Computed values

With RPBE, we obtain for rhodium metal [No. 225] (in shear on (110) along [001], other stresses relaxed) (remark: past the first instability in r2SCAN) a shear stress based on instantaneous area at a shear strain γ of 14% of 21.3 GPa, a shear stress based on instantaneous area at a shear strain γ of 17.5% of 24.6 GPa, a shear stress based on instantaneous area at a shear strain γ of 21% of 27.0 GPa, a shear stress based on instantaneous area at a shear strain γ of 24.5% of 28.5 GPa, a shear stress based on instantaneous area at a shear strain γ of 28% of 29.1 GPa and a shear stress based on instantaneous area at a shear strain γ of 29.8% of 28.9 GPa.
With DFT (r2SCAN), we obtain for lithium tantalate [No. 161] (LiNbO3-type structure, in shear on (0001) along [-1100], other stresses relaxed) (remark: past the first instability in r2SCAN) a shear stress based on instantaneous area at a shear strain γ of 17.5% of 13.7 GPa, a shear stress based on instantaneous area at a shear strain γ of 18.4% of 13.9 GPa, a shear stress based on instantaneous area at a shear strain γ of 19.2% of 13.9 GPa, a shear stress based on instantaneous area at a shear strain γ of 21% of 13.7 GPa and a shear stress based on instantaneous area at a shear strain γ of 24.5% of 12.9 GPa.